DFT results

According to v2-sregTM, AsNa3S4 (I-43m) has a conduction-band effective mass of 0.62 m0.